Simulation summary

r2SCAN meta-GGA run on AlMg₃Pd₄ [Im3̄m] finished: density of states within about 0.4 eV of the Fermi level = 0.372 states/eV per atom, energy of mixing from PdAl and PdMg in the Pm-3m structure = -16.24 meV/atom
HSEsol+SOC run on Y2CBr2 [R-3m], sheet, 2 layers finished: electron effective mass = 0.36 m_e
r2SCAN meta-GGA run on Sc2ZrPd [P4/mmm] finished: lattice constant a = 3.317 Å, lattice constant c = 7.543 Å
BEEF-vdW run on AlGaMgPt₂ [Fmm2] finished: calculated band gap = 0.00 eV
HSE12s run on F₆MoZn(112̄0) [R3̄], 10.4 Å thick finished: calculated band gap = 1.96 eV
r2SCAN meta-GGA run on LaMn₂O₇Sr₂ [I4mm], neutral point defect v_{O} (site 2 of 5), 48 atoms per supercell finished: mean outward shift of the defect site's first shell of neighbours = 0.074 Å, largest shift of a host atom = 0.126 Å
DFT-LDA run on Ga3Bi [P63/mmc], (0001) surface, 11.5 Å film (remark: doubtful: it includes the strain energy of another functional's geometry) finished: surface energy = 0.59 J/m2
DFT-LDA run on Co₂In₄La₃ [P3] finished: density of states within about 0.4 eV of the Fermi level = 0.858 states/eV per atom